r2SCAN+rVV10 predicts that PaBr4 (protactinium(IV) bromide) in I41/amd has a magnetic moment of 0.00 μB per atom.

DFT (r2SCAN) gives CoRuRh2 in Pmmm a magnetic moment of 0.00 μB per atom.

r2SCAN+rVV10 gives TlGdP2S6 in P21 a magnetic moment of 0.70 μB per atom.

DFT (r2SCAN) gives SrPu2O8 in C2/m a magnetic moment of 0.00 μB per atom.